Calculated properties

| compound | system | functional | remark | result |
|---|---|---|---|---|
| α-cristobalite SiO2(101) surface with 4.9 single silanol groups/nm² | reaction O-SiH3* + OH → O-SiH2(OH)* + H (ligand's substitution by a radical; following O-H* + SiH3(NiPr2) → O-SiH3* + HNiPr2; the grafted Si is bonded to one O of the surface), 1.63 nm² cell | HSE06-D3(BJ)//r²SCAN+rVV10 with a ωB97M-V cluster correction | not checked against measurements; no saddle was found | overall barrier (largest rise from any state to a later one, desorption included) 0.03 eV |
| inward diffusion of S at the Si-terminated (021) facet of C49-TiSi2 | axes a < c < b, 1.2 S atoms/nm², from its most stable site up to 2.37 Å deep to that 2.37 to 4.73 Å deep | RPBE on rescaled rev-vdW-DF2 geometries | not checked against measurements; the real surface would probably be partly covered by its own adatoms; a host atom moved far off its site; metastable, as a structure with a displaced host atom lies over 1 eV lower | overall barrier (without zero-point energy) 2.76 eV |
| otherwise H-covered GaN(000-1) | reaction C2H5* + H* → C2H6(g) (recombinative desorption) at two neighbouring top atoms (N-C2H5 and N-H), H on three top atoms in four, 1.05 nm² cell | RPBE//r²SCAN+rVV10 | r2SCAN+rVV10 missed its lab check on barriers; a spin crossing wasn't calculated | overall barrier (largest rise from any state to a later one, desorption included) 3.51 eV |
| (111) surface of germanium with one H atop every top-layer Ge atom | etch step (*Ge)GeH2(OH) + H(g) → *Ge• + GeH3(OH)(g) (H• breaking the last Ge-Ge back bond), 1.25 nm² cell | HSE06-D3(BJ)//r²SCAN+rVV10 with a CCSD(T) cluster correction | this method missed its lab check on barriers; no saddle was found; semilocal DFT tends to lower or remove radicals' barriers | overall barrier (largest rise from any state to a later one, desorption included) 0.30 eV |
| surface-fluorinated monoclinic ZrO2(-111) (F coverage: 18.0 atoms/nm²) | ligand transfer F* + SiHCl(CH3)2 → H* + SiFCl(CH3)2, which hands H to a top Zr atom (originally bonded to 5 F and 3 O), 1.33 nm² cell | r²SCAN+rVV10 | this method missed its lab check on barriers; the product has a lower form; the starting site has a lower form; the surface is metastable, as it has a lower form | overall barrier (largest rise from any state to a later one, desorption included) 1.42 eV |
| inward diffusion of O at the Ti(0001) surface | 1.9 O atoms/nm², from its most stable site on the surface to that up to 2.15 Å deep | BEEF-vdW on rescaled rev-vdW-DF2 geometries | the same calculation in rev-vdW-DF2 missed its lab check; magnetic, but relaxed without spin | overall barrier (without zero-point energy) 1.76 eV |
| fluorinated α-Al2O3(0001) with 10.2 F/nm² | ligand transfer F* + GeCl4 → Cl* + GeFCl3, which hands Cl to a top Al atom (originally bonded to 2 O and 2 F), 1.37 nm² cell | HSE06-D3(BJ)//r²SCAN+rVV10 | r2SCAN+rVV10 missed its lab check on barriers; a more strongly bound state lies off this path; the starting site has a lower form | overall barrier (largest rise from any state to a later one, desorption included) 0.73 eV |
| SnF4(001) | ligand transfer F* + Ga(CH3)3 → CH3* + GaF(CH3)2, which hands CH3 to a top Sn atom (originally bonded to 6 F), 1.65 nm² cell | rev-vdW-DF2//r²SCAN+rVV10 | r2SCAN+rVV10 missed its lab check on barriers; a more strongly bound state lies off this path | overall barrier (largest rise from any state to a later one, desorption included) 0.94 eV |
| amorphous HfO2 with 6.7 OH per nm² | reaction O-H* + ZrCp(NMe2)3 → O-Zr(C5H5)(NMe2)2* + HNMe2 (first ligand exchange), 1.19 nm² cell | rev-vdW-DF2//r²SCAN+rVV10 | r2SCAN+rVV10 missed its lab check on barriers; a barrierless path may exist; one patch of a glass that a learned potential made; other bonds change too; the path ends above the lowest product, and the step's own rise may be far lower | overall barrier (largest rise from any state to a later one, desorption included) 0.48 eV |
| inward diffusion of B at the Ni-terminated δ-Ni2Si(100) surface | axes b < a < c, 1.9 B atoms/nm², from its most stable site up to 2.15 Å deep to that 2.15 to 4.3 Å deep | r²SCAN+rVV10 on rescaled rev-vdW-DF2 geometries | not checked against measurements; a whole plane shifted sideways, so it may depend on the slab's size | overall barrier (without zero-point energy) 2.40 eV |
| outward migration of oxygen at Ru(10-11) | 1.5 O atoms/nm², from its most stable site up to 2.15 Å deep to that on the surface | r²SCAN+rVV10 on rescaled rev-vdW-DF2 geometries | the same calculation in rev-vdW-DF2 missed its lab check | overall barrier (without zero-point energy) 0.07 eV |
| outward diffusion of O at the Al/Ir-terminated IrAl(110) surface | the most weakly bound atom of an adsorbed layer of 5.9 O atoms/nm² (3 per cell), with the others left on the surface, from its most stable site 2.15 to 4.3 Å deep to that up to 2.15 Å deep | BEEF-vdW on rescaled rev-vdW-DF2 geometries | not checked against measurements; a whole plane shifted sideways, so it may depend on the slab's size; the saddle leads to a state with another adatom moved | overall barrier (without zero-point energy) 0.60 eV |
| outward diffusion of P at the Si-terminated NbSi2(10-12) surface | 1.0 P atoms/nm², from its most stable site up to 2.15 Å deep to that on the surface | rev-vdW-DF2 | not checked against measurements; a host atom moved far off its site; metastable, as a structure with a displaced host atom lies over 1 eV lower; the saddle leads to a state with a displaced host atom | overall barrier (without zero-point energy) 0.01 eV; zero-point correction to the barrier -0.01 eV; rate prefactor (300 °C) 4.2e+12 s⁻¹ |
| β-Si3N4(0001) with 6.0 Si-H and 6.0 NH per nm² | etch step (*N)2(*NH)SiH + HF(g) + H2O(g) → (*N)(*NH)SiHF + *NH + H2O(g) (HF breaking the Si-N back bond (to *N), with H2O as the proton's relay), 1.50 nm² cell | HSE06-D3(BJ)//r²SCAN+rVV10 with a CCSD(T) cluster correction | r2SCAN+rVV10 missed its lab check on barriers; a better way to the gas may need less | overall barrier (largest rise from any state to a later one, desorption included) 1.02 eV |
| C in-diffusion at the ferromagnetic Ni(111) surface | 2.1 C atoms/nm², from its most stable site up to 2.15 Å deep to that 2.15 to 4.3 Å deep | RPBE on rescaled rev-vdW-DF2 geometries | the same calculation in rev-vdW-DF2 missed its lab check | overall barrier (without zero-point energy) 2.08 eV |
| α-AlF3(01-12) with one extra AlF3 formula unit | ligand transfer F* + SiI(CH3)3 → I* + SiF(CH3)3, which hands I to the added Al atom (originally bonded to 5 F), 1.92 nm² cell | rev-vdW-DF2//r²SCAN+rVV10 | r2SCAN+rVV10 missed its lab check on barriers; a higher saddle may lie on the way; a lower path may exist; the barrier may be largely the molecule's release from another site; the product has a lower form | overall barrier (largest rise from any state to a later one, desorption included) 1.69 eV |